Simulation summary

formula & space group & system & theory & remark & result \\
\hline
monoclinic ZrO2 & P21/c & Cl on O's site next to Ga on Zr's site, charge +1, spin 1/2, on the O site with 3 Zr at a mean 2.09 Å, about C1 symmetry, nucleus: Zr with 7 O at 2.06 to 2.37 Å, 2.11 Å from the atom with the most spin & HSE06 & this charge is never the stable one & e²qQ/h (⁹¹Zr) -33.5 MHz; η 0.36; spin-up minus spin-down electron count in the atom's Voronoi cell -0.007 electrons; PAW-sphere s spin population of the atom -0.002 electrons; l = 1 component of the spin population in the atom's PAW sphere -0.001 electrons; d-projected spin magnetization within the atom's PAW sphere -0.006 electrons \\
HfZrO4 & Pc & Al on Zr's site next to Si on Hf's site, polar orthorhombic phase, Hf and Zr in alternate (001) planes, charge 0, spin 1/2, about C1 symmetry, nucleus: Zr with 7 O at 2.03 to 2.33 Å, 3.58 Å from the atom with the most spin & HSE06 & a lower, rearranged state exists & e²qQ/h (⁹¹Zr) -33.5 MHz; η 0.87; spin-up minus spin-down electron count in the atom's Voronoi cell -0.002 electrons; PAW-sphere s spin population of the atom -0.001 electrons; d-projected spin magnetization within the atom's PAW sphere -0.001 electrons \\